Calculated properties

gaseous MoOF3⁺, singlet, cation of: trifluorooxomolybdenum by ωB97X-D3(BJ) -> d(Mo–O) 1.613 Å, Mo–F interatomic distance (central atom to ligand) 1.771 Å, angle subtended at Mo by two F atoms 112 deg, F–Mo–O angle 107 deg
gas-phase reaction MoCl5 + SiF(OH)(OSiH3)2 → Mo(OSiF(OSiH3)2)Cl4 + HCl, second reactant: a molecular model of a silanol beside a fluoride; surface modeled: silica by ωB97X-D3(BJ) -> Mo–O internuclear separation for the new bond in the first-listed product 1.77 Å, Mo-O Mayer BO (bond formed, product 1) 1.12, charge on Mo in the first product from Hirshfeld population analysis 0.75 e, H-Cl bond length in the second product (bond formed by the reaction) 1.28 Å, H–Cl Mayer bond order in the second product (new bond) 0.99
gas-phase protolysis MoH2Cp2 + CH3OH → MoH2(CH3O)Cp + CpH by ωB97X-D3(BJ) -> Mo–O internuclear separation for the new bond in the first-listed product 1.83 Å, Mo-O Mayer BO (bond formed, product 1) 0.94, charge on Mo in the first product from Hirshfeld population analysis 0.45 e, H-C bond length in the second product (bond formed by the reaction) 1.11 Å, H–C Mayer bond order in the second product (new bond) 0.92
transition state of the gas-phase oxygen transfer MoO2Cl2 + CO → MoOCl2 + CO2, singlet PES by ωB97X-D3(BJ) -> breaking Mo–O bond length 1.80 Å, Mayer bond order of the breaking Mo–O bond 1.28, incipient C–O bond distance 1.67 Å, Mayer bond order of the developing carbon–oxygen bond 0.44
gaseous MoO2S⁻, doublet, anion of: dioxosulfidomolybdenum by ωB97X-D3(BJ) -> Mo–O interatomic distance (central atom to ligand) 1.714 Å, d(Mo–S) 2.186 Å, angle subtended at Mo by two O atoms 118 deg, O–Mo–S angle 121 deg
gaseous MoO2(NEtMe)2 by PBE0-D3(BJ) -> Mo-O bond distance, center to ligand 1.692 Å, Mo-N bond distance, center to ligand 1.933 Å, central Mo atomic charge from intrinsic atomic orbitals 1.66 e, Q$_{Bader}$ of the central Mo 2.54 e
gaseous MoOBr2⁻, doublet, anion of: dibromooxomolybdenum by ωB97X-D3(BJ) -> d(Mo–O) 1.654 Å, Mo–Br interatomic distance (central atom to ligand) 2.483 Å, angle subtended at Mo by two Br atoms 123 deg, Br–Mo–O angle 118 deg
the first intermediate in the aqueous cleavage of the Mo-O bond of MoO2(OH)-OMoO2OH (a cluster model of MoO3) by two HF, 3 further explicit waters, etchant at 1 mol/L, its parts already together, a path on which the metal first binds the new group; at this point: with the bond whole and a new group other than water on the metal by B3LYP-D4/C-PCM -> d(Mo–O) for the bond to the leaving group 1.918 Å, Mo-F bond length (entering group) 1.925 Å, angle between the newly formed bond and the leaving-group bond 152 deg